Calculated properties

Al_Zr + V_O complex at the (010)-plane 180° domain wall in Pca2₁ orthorhombic ZrO2, sign change of the tetragonal order parameter at a locally Pbca wall, polar sheets in register, charge +1 defect at (x, y, z) = (0, 0, 0) and (-0.25, -0.25, -0.25) of the nonpolar parent cell, 3-fold O site, one such defect every 54 Å² of wall by PBEsol on r2SCAN+rVV10 geometries (remark: not checked against measurements; the defect partly reverses its neighbours; the defect changes its form as the wall passes; uncorrected for its images' field, which can attract the wall) -> defect energy offset between the two domains, magnitude 0.313 eV
tetragonal (P42/nmc) Hf0.5Zr0.5O2 with Ba on 6.25% of the cation sites and compensating vacancies on 3.12% of the O sites, clamped to the polar phase's (111) plane at 0% biaxial strain, in its own lowest orientation, one quasi-random Hf15Zr15Ba2O62 cell by r2SCAN+rVV10 (remark: the tetragonal cell is distorted, and is tetragonal only on average) -> effective coordination of Ba atoms 7.3, d_mean(Ba), bond length 2.609 Å, effective coordination of Hf atoms 6.6, d_mean(Hf), bond length 2.133 Å, effective coordination of Zr atoms 6.7, d_mean(Zr), bond length 2.155 Å
HfO2(-111) (monoclinic, clean surface), I atom (in I3Ti; bonded to Ti) of reacted TiI4 (split into I3Ti (on Hf and O) and I (on Hf)), θ = 0.76 nm⁻² by PBEsol ΔSCF on r2SCAN+rVV10 geometries (remark: its lab check passed, but had no case like this; other products may be lower) -> I 3d5/2 core-level binding energy (CLBE, from the surface's pre-adsorption vacuum level, aligned to one measured peak) 624.20 eV
gaseous Al(MeCp)Me2, name: dimethyl(methylcyclopentadienyl)aluminium by binary-encounter-Bethe (BEB) theory on G0W0 levels//ωB97X-D3(BJ) (remark: not checked against measurements) -> energy of the electron-impact ionisation cross-section maximum 68 eV
AlInP2 (P-4m2), As at an interstitial site, chemical potentials referenced to the elemental phases by rev-vdW-DF2 with HSE06 band edges (remark: a lower state may be missing; not checked against measurements) -> formation energy with the Fermi level at midgap 3.12 eV, defect charge state q (EF at midgap) 0.00 e
surface reaction BH3* → BH2* + H* over Ir(111) in the presence of 1.9 adsorbed acac groups per nm², 1.61 nm² cell, acac: acetylacetonate by r2SCAN+rVV10//rev-vdW-DF2 (remark: the same calculation in rev-vdW-DF2 missed its lab check on clean surfaces' barriers; the saddle is mainly another motion than the bond's breaking; further bonds break past the saddle) -> forward activation barrier from the adsorbed reactant 0.09 eV, reverse activation barrier from the separately adsorbed products 0.09 eV
Pca2_1 Hf0.5Zr0.5O2(001) ferroelectric capacitor with RuAl(110) top and bottom electrodes in short circuit, 8 cation planes thick, ordered alloy, CsCl-type RuAl strained to fit the film, abrupt single-domain model, polarization counted from cubic fluorite, with 1/2 H added for each outermost cation at its top interface, polarized toward the top interface, planes counted from the interface that the polarization points away from by r2SCAN+rVV10 (remark: not checked against measurements) -> polar cation–anion off-centring along the film normal in cation layer 2 0.29 Å, polar cation–anion off-centring along the film normal in cation layer 3 0.30 Å, polar cation–anion off-centring along the film normal in cation layer 4 0.30 Å, polar cation–anion off-centring along the film normal in cation layer 5 0.30 Å, polar cation–anion off-centring along the film normal in cation layer 6 0.31 Å, polar cation–anion off-centring along the film normal in cation layer 7 0.31 Å
rhombohedral perovskite lanthanum aluminate, Ar at an interstitial site, chemical potentials referenced to the elemental phases by rev-vdW-DF2 with HSE06 band edges (remark: a lower state may be missing; not checked against measurements) -> formation energy with the Fermi level at midgap 10.11 eV, defect charge state q (EF at midgap) 0.00 e
otherwise hydrogen-terminated Ge(001) 2x1 surface, reaction SiHCl3(g) → SiHCl2* + Cl* (dissociative adsorption; SiHCl2 goes to the Ge atom and Cl to the Sn atom) at neighbouring atoms of two dimers in one row (bare Ge and bare Sn), surface supercell of 2.56 nm² by transition-state theory on HSE06-D3(BJ)//r2SCAN+rVV10 (remark: r2SCAN+rVV10 missed its lab check on barriers) -> log10 of the reaction rate per free site in s⁻¹ from the gas at 1 Torr and 300 °C 2.3, log10 of the reaction rate per free site in s⁻¹ from the gas at 1 Torr and 400 °C 2.1, log10 of the reaction rate per free site in s⁻¹ from the gas at 1 Torr and 500 °C 2.0, log10[k(300 °C)/s⁻¹], starting from the adsorbed state 8.0, log10[k(400 °C)/s⁻¹], starting from the adsorbed state 8.5, log10[k(500 °C)/s⁻¹], starting from the adsorbed state 9.0
h-boron nitride (P63/mmc), O-O pair (O_{N}–O_{N}), C1-symmetric configuration, charge 0, at the experimental lattice by r²SCAN -> mean O–B distance over 2 neighbors of the defect O with the longer nearest-B distance 1.382 Å, mean O–B distance over 2 neighbors of the defect O with the shorter nearest-B distance 1.385 Å, net spin magnetic moment 0 μ_B
clean (10-10)-oriented GaN surface, Si atom (in H7NSi3; bonded to 2 H and N, and to N of the surface; one of 2 alike) of reacted trisilylamine (split into H7NSi3 (on N) and 2 × H (on Ga)), θ = 1.01 nm⁻² by r2SCAN ΔSCF on r2SCAN+rVV10 geometries (remark: its lab check passed, but had no case like this; other products may be lower) -> Si 2p3/2 core-level binding energy (CLBE, from the surface's pre-adsorption vacuum level, aligned to one measured peak) 106.56 eV
zircon (ZrSiO4), C atom occupying a Si lattice site by DD-RSH-CAM -> zero-phonon line for electron capture in charge state +1 5.16 eV, relaxation energy for electron capture in charge state +1 1.44 eV, average phonon energy for electron capture in charge state +1 65 meV, Huang–Rhys factor (lower bound) for electron capture in the +1 charge state 22.2, configuration-coordinate crossing-point barrier for electron capture by the +1 charge state 2.41 eV, vertical emission energy for radiative electron capture by the +1 state 3.72 eV
metal-insulator-metal stack (amorphous Al2O3, TaN(001) electrodes, O excess of 4.8 atoms/nm²), Al atom (bonded to 5 O at 1.93 to 2.13 Å and 1 C at 1.94 Å; bonded to the added C; 4.0 Å into the amorphous Al2O3 from the electrode's outer plane) at C on O's site (2.1 Å into the amorphous Al2O3 from the electrode's outer plane) in a stack by r2SCAN ΔSCF (remark: atoms' shifts narrowly missed their lab check; one small model of the interface; the stack has a lower, rebuilt form; the shift's zero is unsure by a few tenths of an eV; the frozen core made Al's shifts 12% off in test molecules) -> Al 2p CLS vs. the mean BE 3–5.5 Å from the metal in defect-free a-Al2O3 -0.87 eV
Si0.5Ge0.5(100), with OH on each dimer's Si and H on its Ge, on alternate sides of the row, O atom (in O3Ru; bonded to Ru, and to 2 Si of the surface) of reacted RuO4 (split into O2Ru (on Ge and Si), O (on Si) and O (on Ge and Si)), coverage 0.82 per nm² by r2SCAN ΔSCF on r2SCAN+rVV10 geometries (remark: its lab check passed, but had no case like this; one random arrangement of the alloy; other products may be lower) -> O 1s core-level binding energy (CLBE, from the surface's pre-adsorption vacuum level, aligned to one measured peak) 536.34 eV
non-crystalline In–Ga–Zn oxide with [In]:[Ga]:[Zn] = 10:1:1, O atom (of a hydroxyl; neighbours In at 2.15 Å (which has 5 O), In at 2.16 Å (5 O), In at 2.33 Å (6 O); H at 0.968 Å; 0.97 Å from the defect) at interstitial H (charge +1; as a hydroxyl; nearest metals In at 2.7 Å, In at 2.7 Å, In at 2.9 Å, Zn at 3.1 Å and In at 3.1 Å) by r2SCAN with half a core hole (remark: such values missed their lab check; a learned potential made the glass) -> O K-edge absorption onset shift relative to the same atom without the defect 2.69 eV, defect-induced shift of the same atom's O K-edge absorption centroid 1.48 eV
α-cristobalite SiO2(101) surface with 4.9 single silanol groups per nm², gain peak (mostly the antisymmetric C-H stretch of CH3 bonded to N; the lower in wavenumber of 2 such) in the infrared difference spectrum (after less before, reacting groups only, field normal to the surface, 20 cm-1 line width) of the step B-O-H* + Hf(NMe2)4 → B-O-Hf(NMe2)3* + HNMe2 (earlier: BCl3 binds at O-H and loses Cl as HCl, then H2O replaces the grafted group's Cl with OH, releasing HCl (twice)), simulation cell of 1.6 nm² by r2SCAN+rVV10 (remark: not checked against measurements; the product may have lower forms) -> IR intensity gain per cell, expressed as a single line of equal peak height 51 km/mol